When hexagonal Eu2PtSi3 [P6/mmm] is calculated with r2SCAN, the Eu 5d orbital occupancy per atom is 1.7, the europium 5d band centre (filled states only, Fermi level at zero) is -3.08 eV, the Eu 4f orbital occupancy per atom is 6.8, the europium 4f band centre (filled states only, Fermi level at zero) is -0.33 eV, the Pt 5d orbital occupancy per atom is 9.0 and the platinum 5d band centre (filled states only, Fermi level at zero) is -3.70 eV.

When triclinic AgAlO8Si3 [P-1] is calculated with r2SCAN, the O 2p orbital occupancy per atom is 5.2 and the normalized first moment of the occupied O 2p projected density of states about the VBM is -3.85 eV.

We ran r2SCAN on orthorhombic AgIn2Mg5 [Imm2] and found that its heat of formation is -0.10 eV per atom.

When monoclinic Ba3F16Mg4Sr [Cm] is calculated with r2SCAN+SOC, the spin splitting of the valence band is 2 meV and the spin-splitting energy ΔE (CB) is 0.00 meV.

When hexagonal AsC2InTi4 [P-6m2] is calculated with r2SCAN, the density of states at the Fermi level is 0.47 per eV per atom.

We ran r2SCAN on tetragonal MnRh3Zn4 [P4/mmm] and found that its average volume of manganese atoms by Bader partitioning is 12.4 Å^3, its average volume of rhodium atoms by Bader partitioning is 16.6 Å^3 and its average volume of zinc atoms by Bader partitioning is 11.5 Å^3.

We ran r2SCAN+rVV10 on alpha-Bi2O5Se and found that its in-plane conduction-band effective mass is 0.76 m_e, its m*_DOS (electrons) is 1.0 m_e, its effective DOS N_c (T = 300 K) is 2.7e+19 per cm³, its energy separation to the next conduction band is 0.26 eV, its effective mass of a hole (m*_h) is 2.4 m_e and its in-plane hole effective mass m*_h,∥ is 2.7 m_e.

We ran r2SCAN+rVV10 on tetragonal Ag3Te2 [P-421m] and found that its shear modulus μ is 9.6 GPa, its modulus of elasticity in tension is 27.0 GPa, its transverse contraction ratio is 0.41, its density is 7.55 g/cc, its bulk modulus of elasticity is 44.5 GPa and its universal anisotropy is 1.1.

We ran r2SCAN+SOC on alpha-Na2S2 [P-62m] and found that its spin splitting of the valence band is 0.00 meV and its spin-splitting energy ΔE (CB) is 0.00 meV.

We ran HSE06 on monoclinic Cl5FePd [C2/c] and found that its largest sphere-integrated Fe moment magnitude is 3.88 μ_B and its largest sphere-integrated Cl moment magnitude is 0.18 μ_B.

When tetragonal Au4Ba5Zn [P4/mmm] is calculated with r2SCAN, the Drude plasma energy ħΩ_p is 4.04 eV, the rms Fermi velocity ⟨v_F²⟩^(1/2) is 4.90 ×10⁵ m/s, the ρ_0 × λ is 16.1 ×10⁻¹⁶ Ω m², the lowest free-carrier plasma energy is 4.02 eV, the ħω_p (max) is 4.09 eV and the electrical resistivity times electron mean free path (ρ·λ) for transport along the best axis is 15.1 ×10⁻¹⁶ Ω m².

When trigonal ILuO6Sr [P-31c] is calculated with r2SCAN, the minimum iodine–oxygen bond distance d_min is 1.89 Å, the minimum lutetium–oxygen bond distance d_min is 2.22 Å and the minimum strontium–oxygen bond distance d_min is 2.55 Å.